{"compound": "process e⁻ + Pt(PF3)2 → Pt(PF3) + PF3⁻ (dissociative attachment, gas phase)", "method": "r2SCAN-D4//ωB97X-D3(BJ)", "remark": "not checked against measurements", "thermochemical reaction threshold ΔE(0 K) [eV]": 2.21}
{"compound": "H⁻ formation from C2F5CH=CH2 by gas-phase DEA with CF3CF2CHCH as the neutral co-product", "system": "parent molecule: 3,3,4,4,4-pentafluoro-1-butene", "method": "PBE0-D3(BJ)//ωB97X-D3(BJ)", "remark": "not checked against measurements", "thermochemical reaction threshold ΔE(0 K) [eV]": 4.06}
{"compound": "electron-impact fragmentation of MoO(OH) gas into the positive ion MoO⁺ and the negative ion OH⁻", "method": "CCSD(T)//ωB97X-D3(BJ)", "remark": "not checked against measurements; some of this molecule's thresholds have a large triples correction; a ground state's spin is unsure", "thermochemical reaction threshold ΔE(0 K) [eV]": 10.66}
{"compound": "the gas-phase dissociative electron attachment e⁻ + Ga(iPr)3 → Ga(iPr)2 + iPr⁻", "method": "PBE0-D3(BJ)//ωB97X-D3(BJ)", "remark": "not checked against measurements", "thermochemical reaction threshold ΔE(0 K) [eV]": 3.01}
{"compound": "gas-phase dissociative ionization e⁻ + GeH2(tBu) → GeH(tBu)⁺ + H + 2 e⁻", "method": "CCSD(T)//ωB97X-D3(BJ)", "remark": "not checked against measurements", "thermochemical reaction threshold ΔE(0 K) [eV]": 10.32}
{"compound": "gas-phase ion-pair formation e⁻ + Cu(OH)(dmap) → Cu(dmap)⁺ + OH⁻ + e⁻", "system": "dmap: 1-dimethylamino-2-propoxo", "method": "B2GP-PLYP-D3(BJ)//ωB97X-D3(BJ)", "remark": "not checked against measurements", "thermochemical reaction threshold ΔE(0 K) [eV]": 8.62}
{"compound": "gas-phase ion-pair formation e⁻ + BMeEt → BEt⁺ (rearranged) + CH3⁻ + e⁻", "method": "CCSD(T)//ωB97X-D3(BJ)", "remark": "not checked against measurements", "thermochemical reaction threshold ΔE(0 K) [eV]": 11.68}
{"compound": "gas-phase dissociative electron attachment e⁻ + AlHEt → AlH + C2H5⁻", "method": "ωB97M-V//ωB97X-D3(BJ)", "remark": "not checked against measurements", "thermochemical reaction threshold ΔE(0 K) [eV]": 1.83}
{"compound": "gas-phase ion-pair formation e⁻ + MoF5(NHMe) → MoF5⁻ + NHMe⁺ (rearranged) + e⁻", "method": "PBE0-D3(BJ)//ωB97X-D3(BJ)", "remark": "not checked against measurements", "thermochemical reaction threshold ΔE(0 K) [eV]": 5.03}
{"compound": "gas-phase DI process e⁻ + Ir(OAc)3 → 2e⁻ + Ir(OAc)2⁺ + OAc", "method": "PBE0-D3(BJ)//ωB97X-D3(BJ)", "remark": "not checked against measurements", "thermochemical reaction threshold ΔE(0 K) [eV]": 11.11}
{"compound": "the gas-phase ion-pair formation e⁻ + CoCl2(NCMe) → CoCl(NCMe)⁺ + Cl⁻ + e⁻", "system": "NCMe: acetonitrile", "method": "PBE0-D3(BJ)//ωB97X-D3(BJ)", "remark": "not checked against measurements", "thermochemical reaction threshold ΔE(0 K) [eV]": 7.02}
{"compound": "the gas-phase dissociative electron attachment e⁻ + GeFBr3 → GeBr3 + F⁻", "method": "r2SCAN-D4//ωB97X-D3(BJ)", "remark": "not checked against measurements", "thermochemical reaction threshold ΔE(0 K) [eV]": 1.56}
{"compound": "gas-phase dissociative electron attachment e⁻ + HfCl3(SMe) → HfCl2(SMe)⁻ + Cl", "method": "CCSD(T)//ωB97X-D3(BJ)", "remark": "not checked against measurements; a ground state's spin is unsure", "thermochemical reaction threshold ΔE(0 K) [eV]": 4.05}
{"compound": "dissociative ionization of gaseous ClF by electron impact to form Cl⁺ + F + 2 e⁻", "method": "CCSD(T)//ωB97X-D3(BJ)", "remark": "not checked against measurements", "thermochemical reaction threshold ΔE(0 K) [eV]": 15.43}
{"compound": "the gas-phase ion-pair formation e⁻ + EtNH2 → CH3CHNH2⁺ + H⁻ + e⁻", "system": "parent molecule: ethylamine", "method": "B2GP-PLYP-D3(BJ)//ωB97X-D3(BJ)", "remark": "not checked against measurements", "thermochemical reaction threshold ΔE(0 K) [eV]": 8.92}
{"compound": "the gas-phase ion-pair formation e⁻ + MoCl2(NCMe)2 → MoCl2(NCMe)⁻ + MeCN⁺ + e⁻", "system": "NCMe: acetonitrile", "method": "r2SCAN-D4//ωB97X-D3(BJ)", "remark": "not checked against measurements; a ground state's spin is unsure", "thermochemical reaction threshold ΔE(0 K) [eV]": 10.60}
{"compound": "gas-phase dissociative ionization e⁻ + Zr(NEt2) → Zr + NEt2⁺ (rearranged) + 2 e⁻", "method": "r2SCAN-D4//ωB97X-D3(BJ)", "remark": "not checked against measurements; a ground state's spin is unsure; an atom's spin-orbit lowering may be too small", "thermochemical reaction threshold ΔE(0 K) [eV]": 8.62}
{"compound": "dissociative ionization of gaseous SiS by electron impact to give Si + S⁺ + 2 e⁻", "method": "r2SCAN-D4//ωB97X-D3(BJ)", "remark": "not checked against measurements", "thermochemical reaction threshold ΔE(0 K) [eV]": 16.62}
{"compound": "gas-phase DEA channel MoBr2(CO)4 + e⁻ → MoBr2(CO)3⁻ + CO", "method": "ωB97M-V//ωB97X-D3(BJ)", "remark": "not checked against measurements", "thermochemical reaction threshold ΔE(0 K) [eV]": -2.05}
{"compound": "dissociative electron ionisation of an isolated MoO(NH2)2 molecule into Mo(NH2)2⁺, atomic oxygen and 2 outgoing electrons", "method": "ωB97M-V//ωB97X-D3(BJ)", "remark": "not checked against measurements; a ground state's spin is unsure", "thermochemical reaction threshold ΔE(0 K) [eV]": 13.36}
{"compound": "the gas-phase ion-pair formation e⁻ + AsBr → As⁺ + Br⁻ + e⁻", "method": "B2GP-PLYP-D3(BJ)//ωB97X-D3(BJ)", "remark": "not checked against measurements; an atom's spin-orbit lowering may be too small", "thermochemical reaction threshold ΔE(0 K) [eV]": 9.04}
{"compound": "the gas-phase dissociative ionization e⁻ + BH2(OEt) → BH(OEt) + H⁺ + 2 e⁻", "method": "ωB97M-V//ωB97X-D3(BJ)", "remark": "not checked against measurements", "thermochemical reaction threshold ΔE(0 K) [eV]": 17.92}
{"compound": "gas-phase ion-pair formation e⁻ + GaCl(NEtMe) → Ga(NEtMe)⁺ + Cl⁻ + e⁻", "method": "r2SCAN-D4//ωB97X-D3(BJ)", "remark": "not checked against measurements", "thermochemical reaction threshold ΔE(0 K) [eV]": 6.34}
{"compound": "gas-phase ion-pair formation e⁻ + MoCl(NCMe) → MoCl⁻ + MeCN⁺ + e⁻", "system": "NCMe: acetonitrile", "method": "CCSD(T)//ωB97X-D3(BJ)", "remark": "not checked against measurements; a ground state's spin is unsure", "thermochemical reaction threshold ΔE(0 K) [eV]": 12.33}
{"compound": "gas-phase dissociative electron attachment e⁻ + InH(OiPr) → InH⁻ + OiPr", "method": "ωB97M-V//ωB97X-D3(BJ)", "remark": "not checked against measurements", "thermochemical reaction threshold ΔE(0 K) [eV]": 1.61}
{"compound": "the gas-phase dissociative ionization e⁻ + Mg(SH)2 → Mg(SH) + SH⁺ + 2 e⁻", "method": "PBE0-D3(BJ)//ωB97X-D3(BJ)", "remark": "not checked against measurements", "thermochemical reaction threshold ΔE(0 K) [eV]": 13.79}
{"compound": "gas-phase dissociative electron attachment e⁻ + Hnacnac → CH3NC(CH3)CHCCH3⁻ + NHMe", "system": "parent molecule: N,N'-dimethyl-2,4-pentanediimine (enamine)", "method": "r2SCAN-D4//ωB97X-D3(BJ)", "remark": "not checked against measurements", "thermochemical reaction threshold ΔE(0 K) [eV]": 3.13}
{"compound": "gas-phase ion-pair formation e⁻ + tBuSH → StBu⁺ (rearranged) + H⁻ + e⁻", "system": "parent molecule: tert-butanethiol", "method": "PBE0-D3(BJ)//ωB97X-D3(BJ)", "remark": "not checked against measurements", "thermochemical reaction threshold ΔE(0 K) [eV]": 9.32}
{"compound": "the gas-phase dissociative electron attachment e⁻ + MoCl4I → MoCl4 + I⁻", "method": "ωB97M-V//ωB97X-D3(BJ)", "remark": "not checked against measurements", "thermochemical reaction threshold ΔE(0 K) [eV]": -2.58}
{"compound": "gas-phase dissociative ionization e⁻ + Mg(OEt) → Mg⁺ + OEt + 2 e⁻", "method": "r2SCAN-D4//ωB97X-D3(BJ)", "remark": "not checked against measurements; a structure keeps a stray imaginary mode", "thermochemical reaction threshold ΔE(0 K) [eV]": 9.93}
{"compound": "dissociative electron ionisation of an isolated SnCl(NH2)2 molecule into Sn(NH2)2⁺, atomic chlorine and 2 outgoing electrons", "method": "ωB97M-V//ωB97X-D3(BJ)", "remark": "not checked against measurements", "thermochemical reaction threshold ΔE(0 K) [eV]": 10.56}
{"compound": "TiF3⁻ formation by electron attachment to gas-phase TiF4 with loss of a neutral fluorine atom", "method": "PBE0-D3(BJ)//ωB97X-D3(BJ)", "remark": "not checked against measurements", "thermochemical reaction threshold ΔE(0 K) [eV]": 4.70}